Computed values

| Crystal | Space group | Case | Theory | Remark | Result |
|---|---|---|---|---|---|
| amorphous gallium-zinc oxide (1:5 Ga:Zn) | - | O atom (bonded to 3 Zn; 3.91 Å from the defect) at an O vacancy holding one H (charge -1; as H on metal; the missing O was bonded to 1 Ga and 2 Zn; nearest metals Ga at 1.5 Å, Zn at 1.5 Å, Zn at 1.9 Å, Zn at 3.1 Å and Zn at 3.2 Å) | r²SCAN | such values missed their lab check; a learned potential made the glass; it may ionize in a larger cell; metals trap two of the electrons, and in HSE06 such forms are almost never as stable as charge +1 | C_Q (e²qQ/h) of ¹⁷O 4.77 MHz; η (EFG) 0.39 |
| amorphous In2O3 | - | O atom (bonded to 4 In; 2.87 Å from the defect) at interstitial H (charge -1; as a hydroxyl; nearest metals In at 2.3 Å, In at 2.7 Å, In at 2.7 Å, In at 2.8 Å and In at 3.1 Å) | LAK on r²SCAN geometries | such values missed their lab check; a learned potential made the glass; it may ionize in a larger cell; metals trap two of the electrons, and in HSE06 such forms are almost never as stable as charge +1; includes a lasting rearrangement of the glass; the sign means little, as η is near 1 | C_Q (e²qQ/h) of ¹⁷O -1.99 MHz |
| ordered Hf0.5Zr0.5O2 | Pc | N–N defect pair (N_{O}–N_{O}), polar orthorhombic phase, Hf and Zr in alternate (001) planes, charge +3, spin 1/2, on the O site with 2 Hf and 1 Zr at a mean 2.11 Å and the O site with 2 Hf and 2 Zr at a mean 2.19 Å, about C1 symmetry, nucleus: O with 2 Zr at 1.97 to 2.15 Å and 1 Hf at 2.09 Å, 3.07 Å from the atom with the most spin | DD-PBE0 on HSE06 geometries | - | ¹⁷O hyperfine coupling (Axx + Ayy + Azz)/3 -1.81 MHz; ¹⁷O anisotropic hfi parameter (A∥ − a)/2 -4.04 MHz; site spin magnetisation (Voronoi-cell integration) 0.026 electrons |
| clean NiO(100) | - | reaction Ni(tfac)* + Htfac(g) → Ni(tfac)2* + H* (on O) (tfac = trifluoroacetylacetonate) at a top Ni atom (originally bonded to 5 O), lateral cell area of 1.38 nm² | ωB97M-V//r²SCAN+rVV10 | not checked against measurements; crowded by its periodic images | ligand uptake energy (negative = exothermic) -1.45 eV |
| *AlH(CH2CHCH2) → *Al(CH2CHCH2) + *H on NiAl(100) (Al-terminated) | - | - | harmonic transition-state theory on optB88-vdW//rev-vdW-DF2 | the same calculation in rev-vdW-DF2 missed its lab check on barriers | log₁₀ of the forward rate constant kf (s⁻¹) at 200 °C 9.0; log₁₀ of the forward rate constant kf (s⁻¹) at 300 °C 9.8; log₁₀ of the forward rate constant kf (s⁻¹) at 400 °C 10.4; log₁₀(k_−1/s⁻¹), reverse step, per site with θ = 1 for each reacting adsorbate, T = 300 °C 8.3 |
| Hf(NMe2)4 adsorbed on fluorinated anatase TiO2(001), with 4.7 terminal F per nm² | - | coverage 0.78 per nm², reacted: split into HfC6H18N3 (on F, O and Ti) and C2H6N (on Ti), 1 Hf-N bond opened | ωB97M-V//r²SCAN+rVV10 | not checked against measurements; the real surface's reconstruction is left out; other products may be lower | adsorption energy of the reacted state relative to the gas-phase molecule (negative if exothermic) -3.72 eV |
| ordered Mg0.25Zn0.75Se | P-43m | interstitial C (C_{i}), ordered alloy | DD-RSH-CAM | the guest may have taken a host atom's site | minimum C–Se interatomic distance in charge state +4 1.85 Å; minimum C–Se interatomic distance in charge state +3 1.89 Å |
| sapphire (Al2O3) | - | N–Si defect pair (N_{O}–Si_{Al}), charge -1, spin 1/2, about C1 symmetry, nucleus: Al with 6 O at 1.84 to 1.97 Å, 3.34 Å from the atom with the most spin | r²SCAN on HSE06 geometries | this charge is never the stable one; the isotropic part lacks core polarization | ²⁷Al Fermi contact coupling A_iso 23.7 MHz; b(²⁷Al) = (A∥ − A_iso)/2 1.28 MHz |
| Si0.5Ge0.5(100)-(2×1), with one H on each dimer atom, then modified (added HCl: 2.4 per nm²) | - | recoil ejection of Cl from the surface, kick along the outward normal to the Cl atom, which has 1 Cl-Si bond to the surface and is outermost, 1.22 nm² cell at 0 K | r²SCAN molecular dynamics | not checked against measurements | Eth for ejection of Cl as Cl3Si 4.09 eV |
| W2C | P-31m | V_C–O complex, most stable C vacancy site, O with 4 W and 2 C neighbors | r²SCAN | - | partial charge on oxygen from Bader analysis -1.25 e; oxygen atomic volume V from Bader partitioning 8.1 Å³ |
| gas-phase dissociative ionization e⁻ + CrO2(OEt)2 → CrO2(OEt)⁺ + OEt + 2 e⁻ | - | - | ωB97M-V//ωB97X-D3(BJ) | not checked against measurements; a structure keeps a stray imaginary mode | thermochemical threshold Eth(0 K) 12.60 eV |
| the gas-phase ion-pair formation e⁻ + GaMe2(iPr-amd) → GaMe(iPr-amd)⁺ + CH3⁻ + e⁻ | - | iPr-amd: N,N'-diisopropylacetamidinato | ωB97M-V//ωB97X-D3(BJ) | not checked against measurements | thermochemical threshold Eth(0 K) 8.27 eV |
| reaction HCOOH* → HCO* + OH* on Ru(10-15) precovered with 2.2 tmm per nm² | - | 1.35 nm² cell, tmm: trimethylenemethane | harmonic transition-state theory on rev-vdW-DF2 | this method missed its lab check on clean surfaces' barriers; the layer rearranges into a lower form than its reference; an adsorbed state may be short-lived; the layer has a lower arrangement that the search missed; counts from the reactant's rearranged layer; the search may have missed a lower arrangement of the layer | log₁₀ of the forward rate constant kf (s⁻¹) at 200 °C 7.8; log₁₀ of the forward rate constant kf (s⁻¹) at 300 °C 8.8; log₁₀ of the forward rate constant kf (s⁻¹) at 400 °C 9.5 |
| amorphous In-Ga-Zn oxide (In:Ga:Zn = 1:4:1) | - | O atom (bonded to 3 Ga; 3.80 Å from the defect) at an O vacancy holding two H (charge +2; as one H on metal and a hydroxyl; the missing O was bonded to 2 Ga and 1 Zn; nearest metals Ga at 1.8 Å, Ga at 1.9 Å, Zn at 2.6 Å, Ga at 2.9 Å and Ga at 3.7 Å) | LAK on r²SCAN geometries | such values missed their lab check; a learned potential made the glass | C_Q (e²qQ/h) of ¹⁷O 5.29 MHz |
| diamond-structure Ge (Fd-3m) in which Se replaces 1.56% of the atoms (N_Se = 6.8×10²⁰ cm⁻³) | - | periodic dopants in the neutral charge state, undoped r2SCAN lattice vectors, spin-orbit effects omitted, bottom of the conduction band taken at L | r²SCAN | not checked against measurements; its carriers are neither clearly free nor bound | host-core-aligned shift of the valence band maximum (VBM) with doping -0.108 eV; Bloch character retained by the valence band edge 95 %; fraction of the valence band edge state on selenium 2.0 %; shift of the conduction band minimum on doping, referenced to the host atomic cores -0.119 eV; spectral weight retained by the conduction band edge 93 %; proportion of the CBM wavefunction residing on Se 1.7 % |
| diffusion of the pair of substitutional Mg and a vacancy on Si sites along the (114)[1-10] symmetric tilt grain boundary in C11b MoSi2 | - | - | r²SCAN | not checked against measurements; may be too low, as the bulk's cell is small | migration barrier in the easiest direction minus the bulk's, plus the segregation energy -2.52 eV |
| Cu | Fm-3m | interstitial H paired with Co substituting for Cu, supercell, N_sites = 108 | r²SCAN | not checked against measurements; a lower filling of the d orbitals may be missing; only an order of magnitude, with no vibrational entropy | log₁₀ Keq for the pairing reaction X + Y ⇌ XY at 100 °C (dilute limit, concentrations normalized per host atom) 2.1; log₁₀ Keq for the pairing reaction X + Y ⇌ XY at 400 °C (dilute limit, concentrations normalized per host atom) 1.8 |
| A-type La2O3 | - | N–Si defect pair (N_{O}–Si_{La}), charge 0, at a 4-fold site of O, C1 but nearly Cs symmetry, local vibrational mode: the highest of 5, mainly a stretch of Si-N | r²SCAN | its lab check passed, but had no case like this | harmonic vibrational frequency shift on substituting ³⁰Si for the defect's ²⁸Si -9.3 cm^-1; harmonic wavenumber shift Δν for ¹⁵N-for-¹⁴N substitution at the defect's nitrogen atom -18.0 cm^-1 |
| bare Si(100), with buckled dimers (p(2×2)) | - | one impact of a neutral 25 eV Xe atom, incident along the normal, aimed at a point 0.1 Å from the highest Si atom, on a line that passes 0.10 Å from Si at the top and 1.82 Å from Si 1.4 Å below the top, slab at 0 K | RPBE molecular dynamics | not checked against measurements; one trajectory, not a mean | final translational energy E_f of scattered Xe 4.39 eV; energy ratio E1/E0 of the scattered Xe projectile 17.6 % |
| O_i near the a-HfO2/a-InGa3Zn2O8 interface | - | located 1.0 Å from interface 2 within a-InGa3Zn2O8, at q = +2 bonded to 1 Hf + 1 In + 2 O, at q = -2 bonded to 2 Hf + 1 In | r²SCAN | one site in one model; the glass itself may hold the carrier; the defect moves or rebonds away from this site; not converged with the cell's size; the same calculation in HSE06 missed its lab check | thermodynamic charge-state transition energy (0/-2) measured from the valence band top of amorphous InGa3Zn2O8 1.20 eV |
| dissociation of adsorbed Si2H6 into SiH3SiH2* and H* on Si-terminated CoSi2(111) bearing 0.7 ⁱPr-DAD per nm² | - | 1.49 nm² cell, iPr-dad: 1,4-diisopropyl-1,4-diazabutadiene | harmonic transition-state theory on optB88-vdW//rev-vdW-DF2 | the same calculation in rev-vdW-DF2 missed its lab check on clean surfaces' barriers | log₁₀ of the forward rate constant kf (s⁻¹) at 200 °C 6.4; log₁₀ of the forward rate constant kf (s⁻¹) at 300 °C 7.4; log₁₀ of the forward rate constant kf (s⁻¹) at 400 °C 8.1; log₁₀(k_−1/s⁻¹), reverse step, per site with θ = 1 for each reacting adsorbate, T = 300 °C 0.7; log10 of the reactive uptake coefficient at 300 °C, excluding site blocking by the layer -3.0 |
| HfN | Fm-3m | free-standing 0.64 nm thick (110) film, 4 atomic layers, 300 K, current along [1-10] | PBEsol + non-self-consistent spin-orbit coupling on rescaled r²SCAN geometries | not checked against measurements; functionals differ widely on its moments; very sensitive to the Fermi level; run without spin, though it may be magnetic | ballistic conductance normalised to width 6.06 G₀/nm; G_ballistic/A 0.740 ×10¹⁵ S/m²; (G_bal/A)/(G_bal/A)_bulk 0.645; conductivity normalised by its bulk value at the same constant τ 0.328 |
| m-ZrO2 | - | Ge–Si defect pair (Ge_{Zr}–Si_{Zr}), charge -2, C1 symmetry, local vibrational mode: the highest of 3 | RPBE at r²SCAN's lattice | its lab check passed, but had no case like this; the structure may be metastable in r2SCAN | harmonic vibrational frequency 895 cm^-1 |
| Si2H6(a) → SiH3SiH2(a) + H(a) on the Mo(321) surface with a preadsorbed chlorine density of 7.2 atoms/nm² | - | simulation cell of 1.11 nm² in the surface plane | harmonic transition-state theory on RPBE//rev-vdW-DF2 | the layer rearranges into a higher form than its reference, and a lower one may exist; an adsorbed state may be short-lived; it may split as it lands; the reactant is unbound in this method, so this means little | log₁₀ of the forward rate constant kf (s⁻¹) at 200 °C 12.8; log₁₀ of the forward rate constant kf (s⁻¹) at 300 °C 12.8; log₁₀ of the forward rate constant kf (s⁻¹) at 400 °C 12.9 |